Computed values

| Compound | Symmetry | Case | Method | Remark | Energy of formation [eV] |
|---|---|---|---|---|---|
| MoS2Se2V | Pm, #6 | neutral Se vacancy (site 1 of 4), 24-atom cell, chemical potentials of the pure elements | r2SCAN+D3(BJ) | - | 2.19 |
| TaW2Mo | P4mm | neutral Mo-on-W antisite (14-fold site), 32-atom cell, from the pure elements | r2SCAN | - | -0.10 |
| Ga2InP3 | P2, #3 | neutral P-on-In antisite, 24-atom cell, chemical potentials of the pure elements | PBEsol | - | 2.04 |
| C2Ge5Si7 | C2, #5 | neutral C-on-Ge antisite (site 3 of 3), 56-atom cell, chemical potentials of the pure elements | LDA | doubtful: it includes the strain energy of another functional's geometry | 2.01 |